DFT results

a-InGaZnO4 (cooling rate 270 K/ps), Zn atom (bonded to 4 O at 1.92 to 2.15 Å), non-defective cell, melt-quench realization 1 / r2SCAN with semicore states (remark: such values missed their lab check; a learned potential made the glass) / ⁶⁷Zn quadrupolar coupling constant C_Q: 28.5 MHz
OH-covered a-SiO2 with 4.1 OH nm⁻², reaction O-H* + O-Hf(C5H5)(NMe2)2* → (O)2Hf(C5H5)(NMe2)* + HNMe2 (later ligand exchange; following O-H* + HfCp(NMe2)3 → O-Hf(C5H5)(NMe2)2* + HNMe2; the grafted Hf is bonded to one O of the surface), periodic surface cell, 1.45 nm² / transition-state theory on rev-vdW-DF2//r2SCAN+rVV10 (remark: r2SCAN+rVV10 missed its lab check on barriers; one patch of a glass that a learned potential made) / log₁₀ of the first-order rate constant for barrier crossing at 100 °C, in s⁻¹: 9.2 / log₁₀ of the first-order rate constant for barrier crossing at 200 °C, in s⁻¹: 10.0 / log₁₀ of the first-order rate constant for barrier crossing at 300 °C, in s⁻¹: 10.4 / log₁₀ of the first-order rate constant for barrier crossing at 400 °C, in s⁻¹: 10.8
reaction Ru(cymene)(chd)(g) + 5 H2(g) → Ru(s) + 8 C2H4(g), chd: 1,3-cyclohexadiene, cymene: p-cymene / optB88-vdW//rev-vdW-DF2 (remark: this method missed its lab check, putting depositions too far uphill) / E_elec(products) − E_elec(reactants): 2.69 eV / Gibbs reaction energy at 200 °C, all gases at 1 bar each: 0.43 eV / Gibbs reaction energy at 300 °C, all gases at 1 bar each: -0.12 eV / Gibbs reaction energy at 400 °C, all gases at 1 bar each: -0.64 eV
Ir (Fm-3m), O interstitial / RPBE (remark: not checked against measurements) / ΔEf relative to the most stable O site: 0.51 eV
non-crystalline Al2O3 with 7.2 F atoms per square nanometre, ligand transfer F* + SiCl2(CH3)2 → Cl* + SiFCl(CH3)2, which hands Cl to a top Al atom (originally bonded to 2 O and 2 F), 1.11 nm^2 surface supercell / ωB97M-V//r2SCAN+rVV10 (remark: not checked against measurements; one patch of a glass that a learned potential made; the surface is metastable, as it has a lower form) / E_ads before reaction (negative = bound): -0.78 eV / E_rxn, isolated reactants to isolated products: -0.25 eV / energy of reaction from the isolated reactants to the adsorbed products, without desorption: -0.95 eV / product desorption energy: 0.70 eV
HfO2 (P21/c), monoclinic baddeleyite phase, a < b < c, β = 100°, strained along the (100) normal, all other strain components zero / DFT-r2SCAN (remark: past the first instability in r2SCAN) / length of the most stretched Hf–O bond at 12% tensile strain: 2.482 angstrom / length of the most stretched Hf–O bond at 12.4% tensile strain: 2.519 angstrom
dissociation of adsorbed CH2NH into adsorbed CH2N and H on Mo(321) / harmonic transition-state theory on r2SCAN+rVV10//rev-vdW-DF2 (remark: the same calculation in rev-vdW-DF2 missed its lab check on barriers) / log10 kf(200 °C) in s⁻¹: 4.4 / log10 kf(300 °C) in s⁻¹: 6.0 / log10 kf(400 °C) in s⁻¹: 7.0 / log10 of the reverse rate constant in s⁻¹ at 300 °C, per site at unit coverages: -3.2 / log10 γ at 300 °C, γ = reaction probability per gas-surface collision: 0.0
diamond cubic Si (Fd-3m), interstitial B, net spin 0 μB at charge +1 and 1 μB at charge 0 / DD-r2SCAN (remark: one charge is never the lowest (negative U)) / transition level ε(+/0) measured from the VBM: 0.89 eV / transition level ε(+/0) measured down from the CBM: 0.25 eV [measured: Si (Fd-3m): defect level below the conduction band = 0.13 eV (for B, interstitial B, single donor (0/+), negative-U)]
NaAlGe (P4/nmm), r²SCAN geometry / r2SCAN+SOC + Boltzmann transport with a constant mean free path (remark: not checked against measurements) / transverse orbital magnetoresistance Δρ/ρ at Bλ = 100 T nm (averaged over three axes): 6.1 % / transverse orbital magnetoresistance Δρ/ρ at Bλ = 1000 T nm (averaged over three axes): 150 % / ordinary (orbital) longitudinal magnetoresistance averaged over three axes at a field–mean-free-path product of 100 T nm: 1.9 % / ordinary (orbital) longitudinal magnetoresistance averaged over three axes at a field–mean-free-path product of 1000 T nm: 11 %
a-In–Ga–Zn–O with cation ratio In:Ga:Zn = 2:1:1, O atom (bonded to 2 In and 1 Ga; 3.69 Å from the defect) at an O vacancy (charge +2; the missing O was bonded to 4 In; nearest metals In at 2.1 Å, In at 2.2 Å, In at 2.6 Å, In at 2.9 Å and In at 3.5 Å) / HSE06 on r2SCAN geometries (remark: such values missed their lab check; a learned potential made the glass) / ¹⁷O quadrupolar coupling constant C_Q: 5.05 MHz
O adsorbed on clean Pt(111), coverage 5.0 nm⁻², 0.80 nm^2 surface supercell / RPBE//r2SCAN+rVV10 (remark: r2SCAN+rVV10 missed its lab check on level shifts; r2SCAN+rVV10's magnetism here may be an artefact) / work function: 5.69 eV / work-function difference, modified minus unmodified surface: 0.19 eV
SiH2I2 adsorbed on the clean NiSi(010) surface, indexed in the Pnma setting with b shortest, coverage 0.89 per nm², reacted: split into SiH2 (on Ni and Si), I (on Ni) and I (on Si), 2 I-Si bonds opened / rev-vdW-DF2 (remark: not checked against measurements; the thin slab distorts; the surface is metastable, as it has a lower form; other products may be lower) / energy change on reactive adsorption of the gas-phase molecule (negative if exothermic): -2.92 eV
isolated neutral Y–Mo atom pair, lowest potential curve found, separated-atom asymptote set to zero / scalar-relativistic CCSD(T) (remark: not checked against measurements) / interaction energy at a separation of 0.5 Å: 2425.8 eV / interaction energy at a separation of 0.6 Å: 1343.5 eV / interaction energy at a separation of 0.7 Å: 807.7 eV / interaction energy at a separation of 0.8 Å: 501.8 eV / interaction energy at a separation of 0.9 Å: 311.7 eV / interaction energy at a separation of 1 Å: 193.9 eV
a-Si3N4 with an areal density of 4.3 per nm² for NH2 and 4.3 per nm² for NH, (cyclopentadienyl)tris(dimethylamido)hafnium adsorbed on a full inhibitor layer of butanoic acid (bound by nPrCOOH + NH2* → C4H7O2* + NH3; 4.3 per nm²), simulation cell cross-section 1.16 nm² / transition-state theory on rev-vdW-DF2//r2SCAN+rVV10 (remark: not checked against measurements; one patch of a glass that a learned potential made; the slab has a lower form; with estimated vibrations) / Arrhenius Ea for molecular desorption at 250 °C: 0.66 eV / lg(k_des/s⁻¹), molecular desorption, T = 150 °C: 11.2 / lg(k_des/s⁻¹), molecular desorption, T = 250 °C: 12.7
Ta/1H-TaS2 monolayer with one upper-face S monovacancy (one Ta atom, no substrate), adsorbed from above, 47-atom sheet supercell / rev-vdW-DF2 / work function Φ from the vacuum level on the atom's side: 5.47 eV
non-crystalline Ga-Zn oxide of metal composition Ga:Zn = 1:1, Zn atom (bonded to 4 O; 3.82 Å from the defect) at an O vacancy holding one H (charge -1; as H on metal; the missing O was bonded to 2 Ga and 2 Zn; nearest metals Ga at 1.3 Å, Zn at 1.8 Å, Zn at 2.1 Å, Zn at 3.2 Å and Zn at 3.4 Å) / LAK on r2SCAN geometries (remark: such values missed their lab check; a learned potential made the glass; metals trap two of the electrons, and in HSE06 such forms are almost never as stable as charge +1; the sign means little, as η is near 1) / ⁶⁷Zn quadrupolar coupling constant C_Q: 11.4 MHz
the third transition state in the aqueous cleavage of the Mo-O bond of MoO2(OH)-OMoO2OH (a cluster model of MoO3) by HF with H3O⁺, 3 further explicit waters, etchant at 1 mol/L, its parts already together, a path on which the metal first binds the new group; at this point: Mo-O breaks / ωB97M-V/SMD//B3LYP-D4 / bond order (Wiberg) of the Mo–O linkage to the departing fragment: 0.03 / charge of the central Mo in Knizia's intrinsic atomic orbital scheme: 1.96 e / q_IAO(leaving O): -0.76 e
ZnMe2 adsorbed on bare Ge(100), with buckled dimers (p(2×2)), coverage 0.78 × 10¹⁴ cm⁻², molecular state / rev-vdW-DF2//r2SCAN+rVV10 (remark: the same calculation in r2SCAN+rVV10 missed its lab check; at best metastable, as a reacted form is lower in r2SCAN+rVV10) / adsorbate binding energy Eb (more negative = stronger binding): -0.52 eV